Calculated properties

r²SCAN predicts that IrGa (#12) has a Vzz at the Ir nucleus of 3.28 ×10²¹ V/m², an EFG asymmetry parameter η at the Ir site of 0.03, an absolute value of the nuclear quadrupole coupling constant of iridium of 64.8 MHz and a highest ν_NQR(Ir) of 32.4 MHz.
r²SCAN gives CaBi2HfO6 (#146) a u_rms of Ca along c at 298 K of 0.086 angstrom, an rms thermal displacement of Ca atoms normal to the c axis at 298 K of 0.087 angstrom, a u_rms of Bi along c at 298 K of 0.085 angstrom, an rms thermal displacement of Bi atoms normal to the c axis at 298 K of 0.094 angstrom, a u_rms of Hf along c at 298 K of 0.078 angstrom and an rms thermal displacement of Hf atoms normal to the c axis at 298 K of 0.073 angstrom.
r²SCAN predicts that Ag6SiO4(SO4) (#141) (at 300 K) has a heat-capacity-weighted anharmonic phonon linewidth as a percentage of frequency of 3.9.
r2SCAN+SOC gives ZrMn2GeC (#63) a local orbital moment on Mn for spin quantisation along the a axis of 0.014 μB and a Mn orbital magnetic moment (spin quantization axis along c) of 0.011 μB.
r²SCAN gives VIrGa (#63) an absolute value of the nuclear quadrupole coupling constant of iridium of 99.9 MHz and a highest ν_NQR(Ir) of 51.9 MHz.
r²SCAN predicts that MgSiAsP (I212121) has a √⟨u²⟩ per Cartesian component for Mg at 298 K of 0.110 angstrom, a √⟨u²⟩ per Cartesian component for Si at 298 K of 0.085 angstrom, a √⟨u²⟩ per Cartesian component for As at 298 K of 0.090 angstrom and a √⟨u²⟩ per Cartesian component for P at 298 K of 0.090 angstrom.
r²SCAN gives a-As15Te85 a static dielectric constant ε0 of 26.473.
r²SCAN gives Y3NiAu (#12) a Vzz at the Au nucleus of -9.89 ×10²¹ V/m² and an EFG asymmetry parameter η at the Au site of 0.53.
r2SCAN+rVV10 with HSE06 band edges predicts that the 2D heterostructure MgAl2S4/BiBrTe has an electron barrier from BiBrTe into MgAl2S4 of 1.677 eV.
r2SCAN+SOC gives Sc3Co2In3 (#189) a magnetocrystalline anisotropy K of 0.34 MJ/m³ and a MAE of 0.17 meV per magnetic atom.
r2SCAN+rVV10 gives La4Ir2Ag (#166) a Vzz at the Ir nucleus of -3.07 ×10²¹ V/m², an EFG asymmetry parameter η at the Ir site of 0.00, an absolute value of the nuclear quadrupole coupling constant of iridium of 60.6 MHz, a highest ν_NQR(Ir) of 30.3 MHz and a Vzz at the Ag nucleus of 0.20 ×10²¹ V/m².
DD-RSH-CAM predicts that a substitutional silicon impurity at the aluminum site in ordered In0.5Al0.5Sb (#160) has a (+1/0) CTL above the VBM of 1.06 eV, a (+1/0) CTL below the CBM of 0.17 eV, a (0/-1) CTL above the VBM of 1.20 eV and a (0/-1) CTL below the CBM of 0.02 eV.
r2SCAN+U shifted to the HSE06 gap gives Sr3Cr2NbO9 (#164) a calculated E_onset − Eg of 0.04 eV, a direct optical absorption onset E_onset at 10 μm⁻¹ of 1.39 eV and an ideal PCE at 0.5 μm absorber thickness (direct transitions only) of 29.2 %.
r²SCAN gives CuAgAuZn (I-4m2) a Vzz at the Au nucleus of 3.01 ×10²¹ V/m², an EFG asymmetry parameter η at the Au site of 0.00, an absolute value of the nuclear quadrupole coupling constant of gold of 39.8 MHz, a highest ν_NQR(Au) of 19.9 MHz and a Vzz at the Zn nucleus of -0.17 ×10²¹ V/m².
r2SCAN with HSE06 band edges gives a substitutional nitrogen impurity at the oxygen site in scheelite-type KTcO4 a classical nonradiative multiphonon (NMP) barrier for electron capture in charge state 0 of 0.19 eV.
r2SCAN with HSE06 band edges gives an yttrium monovacancy in Sr2YTaO6 (#14) a 0–0 transition energy for electron capture starting from charge state -2 of 3.97 eV, a structural relaxation energy after a defect of charge -2 captures an electron of 1.50 eV, an average phonon energy ⟨ħω⟩ for electron trapping at a defect of charge -2 of 48 meV, a lower limit of the Huang-Rhys parameter for electron capture at q = -2 of 31.5, a classical nonradiative multiphonon (NMP) barrier for electron capture in charge state -2 of 1.01 eV and a vertical emission energy for radiative electron capture by the -2 state of 2.46 eV.
r2SCAN+rVV10 predicts that the 193Ir Mössbauer spectrum of BaIrSb2 (#166) has an iridium quadrupole splitting Δ of 1.03 mm/s, a Vzz at the Ir nucleus of 6.67 ×10²¹ V/m² and an EFG asymmetry parameter η at the Ir site of 0.00.
HSE gives F on Se's site in Cu2CdSnTeSe3 (Cm) (site 2a at 0.88 0 0.77) (remark: further charges may be stable) a (+1/-1) CTL above the VBM of 0.52 eV and a (+1/-1) CTL below the CBM of 0.08 eV.
r²SCAN predicts that Ba2CaB6O12 (#167) (at 300 K) has an upper cut-off frequency enclosing 90% of the integrated spectral thermal conductivity κ(ω) of 108 cm^-1.
r²SCAN predicts that ScIrGa5 (#123) has an absolute value of the nuclear quadrupole coupling constant of iridium of 122 MHz and a highest ν_NQR(Ir) of 60.9 MHz.
GW (G0W0@HSE06) predicts that ZnRhF6 (#148) has a calculated smallest valence-to-conduction band separation at the same k-point of 3.85 eV, an abs(E_VBM↑ − E_VBM↓) of 0.28 eV and an absolute energy difference between the majority- and minority-spin CBMs of 2.06 eV.
DD-RSH-CAM predicts that antisite germanium on the arsenic sublattice in BeGeAs2 (#122) has a (0/-1) CTL above the VBM of 0.23 eV and a (0/-1) CTL below the CBM of 1.06 eV.
r²SCAN gives ErIrGe2 (#71) a Vzz at the Ir nucleus of -14.9 ×10²¹ V/m², an EFG asymmetry parameter η at the Ir site of 0.70, an absolute value of the nuclear quadrupole coupling constant of iridium of 293 MHz and a highest ν_NQR(Ir) of 158 MHz.
r2SCAN+SOC predicts that Ta2VMn (#123) has a V orbital magnetic moment (spin quantization axis along c) of -0.088 μB and a local orbital moment on V for spin quantisation along the a axis of -0.079 μB.
r²SCAN gives HfIrGa2 (#63) an EFG asymmetry parameter η at the Hf site of 0.58, an absolute value of the nuclear quadrupole coupling constant of hafnium of 1747 MHz, a highest ν_NQR(Hf) of 361 MHz, a Vzz at the Ir nucleus of 17.5 ×10²¹ V/m² and an EFG asymmetry parameter η at the Ir site of 0.56.
r2SCAN with HSE06 band edges predicts that interstitial N in Hf2(CN2)N2 (P-3m1) (in equilibrium with the phases into which the crystal would decompose) (remark: further charges may be stable) has an E_f(q = +3, EF = E_VBM) of 1.18 eV.
r2SCAN+rVV10 predicts that Rb3Hg2Cl7 (#139) has a Vzz at the Hg nucleus of -6.70 ×10²¹ V/m², an EFG asymmetry parameter η at the Hg site of 0.00, an absolute value of the nuclear quadrupole coupling constant of mercury of 62.7 MHz and a highest ν_NQR(Hg) of 31.3 MHz.
HSE06+SOC gives C6H4Cu2N4S2 (#14) an intrinsic S at T = 900 K (DOS scattering model) of 976 uV/K.
r²SCAN predicts that the 193Ir Mössbauer spectrum of Li6Ir2Ga (R-3m) has an iridium quadrupole splitting Δ of -1.10 mm/s, a Vzz at the Ir nucleus of -7.16 ×10²¹ V/m² and an EFG asymmetry parameter η at the Ir site of 0.00.
r²SCAN gives La3CoInS7 (#173) a net magnetization of 0.00 μB/atom.
r2SCAN+SOC predicts that Mn3Pd4Ag (#47) has a magnetocrystalline anisotropy K of 0.28 MJ/m³, a MAE of 0.070 meV per magnetic atom, an anisotropy field of 1.5 T, a magnetic hardness parameter √(K/(μ₀M_s²)) of 1.30 and a theoretical maximum energy product of 41 kJ/m³.
r2SCAN with HSE06 band edges gives a substitutional silicon impurity at the aluminum site in Ca2Al2Hf2O9 (#60) (in the growth that favours it most) a formation energy with the Fermi level at midgap of -0.85 eV.